Computed values

## 4H-SiC [P63mc], Ti on Si's site next to interstitial N
HSE06 results
remark: Ti_Si–N_i can rearrange into a lower defect; another spin is within 0.1 eV
defect magnetic moment μ in the q = +1 state: 0 μB